DFT-r2SCAN gives tetragonal Au1 In1 Pt2 (space group #139) a ΔHf of -0.35 eV/atom.
r2SCAN+rVV10 gives rhombohedral Bi2 Po2 Se1 (space group #166) a ΔHf of -0.28 eV/atom.